DFT results

DFT-LDA predicts that NaBC (P6_3/mmc) (-3% biaxial strain in the (0001) plane) has a strain energy Es of 33.31 meV per atom and an average in-plane stress (tensile positive) of -20.88 GPa.
r²SCAN predicts that cinnabar-type mercury(II) telluride (+1% biaxial strain in the (11-20) plane) has a strain energy Es of 0.691 meV per atom and an average in-plane stress (tensile positive) of 0.323 GPa.
r²SCAN predicts that w-BN (P63mc) (+1.2% uniaxial strain along [1-100]) has a strain energy Es of 2.319 meV per atom and an axial stress under uniaxial loading (tensile positive) of 11.05 GPa.
CHGNet 0.3.0 (machine-learned potential) gives A15 Mo3Sn (Pm-3n) (-1% biaxial strain in the (001) plane) a strain energy Es of 2.485 meV per atom and an average in-plane stress (tensile positive) of -2.378 GPa.
PET-OMAD-S (machine-learned potential) gives wurtzite aluminium nitride (P6_3mc) (-1.6% biaxial strain in the (11-20) plane) a strain energy Es of 6.646 meV per atom and an average in-plane stress (tensile positive) of -6.209 GPa.
SevenNet-0 (machine-learned potential) gives Y2Ni2Te (P-6m2) (+2% biaxial strain in the (0001) plane, other dimensions held) a strain energy Es of 8.348 meV per atom and an average in-plane stress (tensile positive) of 2.866 GPa.
MS-PBEl gives MnP-type NiSi (Pnma) (+2% biaxial strain in the (100) plane) (remark: doubtful) a strain energy Es of 7.506 meV per atom.
PET-OMAD-S (machine-learned potential) predicts that MgPb3SnS5 (R3m) (-3.6% uniaxial strain along [0001]) has a strain energy Es of 4.710 meV per atom and an axial stress under uniaxial loading (tensile positive) of -1.658 GPa.